{"formula": "Fe9Ni2Ir5", "sg": "P4/mmm", "xc": "r2SCAN", "maximum local magnetic moment [Bohr magnetons]": 3.27, "saturation magnetization [T]": 1.93, "magnitude of the spin polarisation of the Fermi-level density of states [%]": 74, "E(lowest non-FM order) − E(FM) [meV per magnetic atom]": 21}
{"formula": "Mg2Fe2Se5", "sg": "Pca2_1", "xc": "r2SCAN+rVV10", "maximum local magnetic moment [Bohr magnetons]": 3.10, "saturation magnetization [T]": 0.00, "E(lowest non-FM order) − E(FM) [meV per magnetic atom]": -181}